| crystal | space group | system | theory | density of states within about 0.2 eV of the Fermi level [states/eV per atom] |
|---|---|---|---|---|
| ZrTi2C3 | I4/mmm | - | LDA | 0.147 |
| Ti3FeIr2 | P4/mmm | (101) surface, 14.0 Å film | BLYP | 0.803 |
| Rh8Pt | I4/mmm | (110) face, film thickness 11.4 Å | PBEsol | 1.482 |
| VRh5 | Cmmm | (010) face, film thickness 11.2 Å | v2-sregTM | 0.996 |
| CoNi2Al4 | R-3m | (0001) surface, 6.5 Å film | vdW-DF-cx | 0.277 |
| LaCuIn | P-62m | (10-10) face, film thickness 19.3 Å | BEEF-vdW | 0.779 |
| Nb6Mo | C2/m | (100) face, film thickness 15.3 Å | PBEsol | 1.115 |
| RuRh | - | (10-11) thin film, approximately 9 Å in thickness, {20-21}-oriented with respect to the parent hexagonal axes | HISS | 0.769 |